DFT results

rVV10 run on FeTeBr (R3m) (remark: not the ground state) finished: E_form = -0.23 eV/atom
TPSS run on Au2SnSb (No. 187) finished: volume per atom = 23.5 Å3/atom
MACE-MPA-0 (machine-learned potential) run on Ca2PbBiO6 (No. 146), -0.5% equibiaxial strain in (10-10) finished: strain-induced change in total energy = 0.356 meV atom⁻¹, mean in-plane stress σ∥ (positive = tensile) = -0.770 GPa
DD-RSH-CAM run on indium monosulfide (No. 58), under uniaxial strain of +3% in the [100] direction finished: calculated electronic band gap = 2.76 eV [measured: unstrained InS (β, orthorhombic, Pnnm): band gap 2.07 eV (indirect)]
HSE06 hybrid DFT run on Hf2Mn (No. 139), using the Ta2Mn cell parameters finished: electronic density of states near the Fermi level (within about 0.2 eV) = 0.654 states/eV per atom, ⟨vF⟩ = 4.783 10⁵ m/s, G_VRH = 97.41 GPa, isotropic Young's modulus in the Voigt–Reuss–Hill (VRH) scheme = 253.6 GPa, second-order elastic constant C11 = 395.2 GPa, second-order elastic constant C12 = 114.0 GPa
PET-OMat-S (machine-learned potential) run on Nb4Ga4BiSb3 (No. 107) finished: bulk modulus B = 110 GPa
PET-OMAD-S (machine-learned potential) run on ordered Hf0.75Zr0.25Ru (No. 69) finished: G_VRH = 93.47 GPa, isotropic Young's modulus in the Voigt–Reuss–Hill (VRH) scheme = 241.5 GPa, largest normal-mode wavenumber at the simulation cell's Brillouin-zone center = 222.4 1/cm, E − E(Pmmm ordering) = 0.189 meV atom⁻¹, VRH Poisson's ratio = 0.292, longitudinal sound speed in the polycrystalline material = 4.964 km s⁻¹
LDA+SOC run on Zr3SSe3Te2 (No. 156) finished: electronic density of states near the Fermi level (within about 0.2 eV) = 0.258 states/eV per atom